Formula & Symmetry & System & Method & Result \\
\hline
SiGe & Pmmn & Ga_Si, 1 of 16 replaced & HSE06 & substitution energy E_sub 0.51 eV \\
Ti4IrAu & P4/mmm & (110) surface, 8.6 Å film & r2SCAN & surface formation energy 2.13 J/m2 \\